When amorphous Ta₄N₅ with one Ta atom replaced by La (avg. over sites) is calculated with r2SCAN meta-GGA (remark: a learned potential made the glass), the Bader charge of La is 1.70 e, the Bader volume of La is 18.1 Å³, the magnetic moment of La is 0.0 μB and the distance from La to its nearest atom is 2.33 Å. We ran transition-state theory on optB88-vdW//r2SCAN+rVV10 on the reaction MoOCl4 → MoOCl3* + Cl* on clean Pt(111) (1.07 nm² surface unit cell, gas-phase pressure of 10 Pa) (remark: r2SCAN+rVV10 missed its lab check on sticking probabilities; an upper limit; its electronic state is in doubt; no saddle was found) and found that its log10 of the reaction probability per collision (250 °C) is 0.0. When the gas-phase ion-pair formation e⁻ + MoCl4I → MoCl4⁺ + I⁻ + e⁻ is calculated with PBE0-D3(BJ)//ωB97X-D3(BJ) (remark: not checked against measurements), the thermochemical threshold energy at 0 K is 6.53 eV. We ran RPBE on rescaled rev-vdW-DF2 geometries on Sb in place of one Nb atom 1.2 Å below the Si-terminated NbSi2(10-12) surface (Sb relaxes off the site) (remark: the same calculation in rev-vdW-DF2 missed its lab check on pure metals) and found that its substitution energy (Sb taken from gaseous SbH3 minus 3/2 H2, Nb returned to solid Nb) is 0.93 eV.